Computed values

According to PET-OMat-S (machine-learned potential), a neutral vacancy on the silver sublattice (VAg) in InAg2Au3 in Pmmn, No. 59 (24-atom cell, from the pure elements) has a formation energy of 0.44 eV.